Computed values

formula  system  method  remark  result
α-cristobalite SiO2(101) with 4.9 single silanols per nm²  band of the O-H stretch of hydrogen-bonded OH bonded to Si (one mode per cell) at the reacting site after the step O-H* + HfCp(NMe2)3 → O-Hf(NMe2)3* + CpH, 1.6 nm² cell  PBEsol  the product may have lower forms  d_avg of the bonds involved in the stretching mode 1.076 angstrom
clean, 2×1-reconstructed (001) face of silicon  band of the Si-H stretch of SiH bonded to three Si (one mode per cell) at the reacting site after the step Ge2H6(g) → Ge2H5* + H* (at neighbouring atoms of two dimers in one row (bare Si and bare Ge)), in-plane cell area of 2.4 nm²  rev-vdW-DF2  the product may have lower forms  d_avg of the bonds involved in the stretching mode 1.510 angstrom
InGaZnO₄ (amorphous, surface OH: 6.9 nm⁻²)  band of the Si-H stretch of SiH2 bonded to N and O (the higher in wavenumber of 2 such; one mode per cell) at the reacting site before the step O-SiH2(NEt2)* + H2O → O-SiH2(OH)* + HNEt2 (earlier: SiH2(NEt2)2 binds at O-H and loses NEt2 as HNEt2), in-plane cell area of 1.2 nm²  PBEsol  one small patch, and a learned potential made the glass  d_avg of the bonds involved in the stretching mode 1.499 angstrom
β-Si3N4(0001) with 6.0 NH2 and 6.0 NH per nm²  band of the symmetric N-H stretch of weakly hydrogen-bonded NH2 bonded to Hf and Si (one mode per cell) at the reacting site before the step N-Hf(NH2)(NEtMe)2* + NH3 → N-Hf(NH2)2(NEtMe)* + HNEtMe (earlier: Hf(NEtMe)4 binds at N-H and loses NEtMe as HNEtMe, then NH3 replaces the grafted group's NEtMe with NH2, releasing HNEtMe), 1.5 nm² cell  rev-vdW-DF2  -  d_avg of the bonds involved in the stretching mode 1.027 angstrom
pristine Ru(0001) slab  band of the Si-C stretch of CH3 bonded to Si (the lower in wavenumber of 2 such; one mode per cell) at the reacting site after the step SiMe3* → SiMe2* + Me* (earlier: SiMe3(NMe2) dissociates at its bond to NMe2), in-plane cell area of 1.0 nm²  r²SCAN+rVV10  the product may have lower forms  d_avg of the bonds involved in the stretching mode 1.924 angstrom; axial component of the bond's Cartesian interatomic force constant 9.4 eV/Å²